With r²SCAN+rVV10, we obtain for SbAsTe3 (Pnma) a ΔEf of -0.06 eV per atom.
With HSE06, we obtain for ordered BSe0.5S0.5 (P213) a ΔEf of 0.46 eV per atom.
Calculations on Ga6Se5S4 (Pmmn) with HSE06+D3 yield a ΔEf of -0.70 eV per atom.
With r²SCAN+rVV10, we obtain for Au3NbTe3Se (R3m) a ΔEf of 0.14 eV per atom.